First-principles data

Q: What does a switching path (energies and Berry phases in r2SCAN) give for SrBiFeTiO6 (Pc)?
A: The intrinsic coercive electric field Ec is 13.5 MV/cm.

Q: What does a switching path (energies and Berry phases in r2SCAN+rVV10) give for orthorhombic RbAg2I3 (Pmn21)?
A: The intrinsic coercive electric field Ec is 15.8 MV/cm.

Q: What does a switching path (energies and Berry phases in r2SCAN) give for trigonal CdZnO2 (P3m1)?
A: The intrinsic coercive electric field Ec is 63.0 MV/cm.

Task: estimate the a symmetry test for polarity (on r2SCAN+U's structure) result for orthorhombic YFeO3.
Answer: intrinsic coercive electric field Ec 0 MV/cm